Q: What does HSE06 give for FeCrF6 [R-3]?
A: The bandgap calculated with the HSE06 hybrid functional is 3.89 eV.

Task: estimate the HSE06 result for LiVF3 [R3c].
Answer: bandgap calculated with the HSE06 hybrid functional 3.77 eV

Task: estimate the HSE06 result for Na5Ag2F8 [Immm].
Answer: bandgap calculated with the HSE06 hybrid functional 0.72 eV

Task: estimate the HSE06 result for K2AgFeI6 [P21/c].
Answer: bandgap calculated with the HSE06 hybrid functional 1.34 eV